Simulation summary

Crystal & Functional & Result \\
\hline
H|Si3|Cl at +1% strain with 16×10¹² electrons per cm² & VASP (PBE, rigid bands) & Stark shift of the gap -50 meV; gate voltage 2.11 V; capacitance-equivalent thickness 1.73 nm \\
electron-doped H–Si$_4$–CH3 (n$_{2D}$ = 1.55×10¹³ cm⁻²) & r²SCAN & Stark shift of the gap -48 meV; gate voltage 2.09 V; capacitance-equivalent thickness 1.73 nm \\
H|Si2Ge1|H at +2% strain with 12×10¹² holes per cm² & r²SCAN & Stark shift of the gap -95 meV; capacitance-equivalent thickness 1.87 nm \\
H|Si2Ge1|CN at +2% strain with 20×10¹² electrons per cm² & VASP (PBE, rigid bands) & Stark shift of the gap -107 meV; capacitance-equivalent thickness 1.72 nm \\